{"compound": "Au4Cu3Pd", "space_group": "No. 123", "method": "r²SCAN", "mean interband ε2 from 800 to 2500 nm": 22}
{"compound": "Zr3NiP2", "space_group": "Pnma", "method": "r²SCAN", "mean interband ε2 from 800 to 2500 nm": 30}
{"compound": "Pd2Ba2Sb", "space_group": "No. 15", "method": "r2SCAN+rVV10", "mean interband ε2 from 800 to 2500 nm": 17}
{"compound": "CuRhCoHf", "space_group": "No. 47", "method": "r²SCAN", "mean interband ε2 from 800 to 2500 nm": 20}
{"compound": "Sn2NiSr", "space_group": "No. 62", "method": "r²SCAN", "mean interband ε2 from 800 to 2500 nm": 34}
{"compound": "MgPd2In", "space_group": "P4/mmm", "method": "r²SCAN", "mean interband ε2 from 800 to 2500 nm": 15}
{"compound": "Pd4Au3Zn2", "space_group": "C2/m", "method": "r²SCAN", "mean interband ε2 from 800 to 2500 nm": 26}
{"compound": "RhTa2Te6", "space_group": "No. 12", "method": "r2SCAN+rVV10", "mean interband ε2 from 800 to 2500 nm": 24}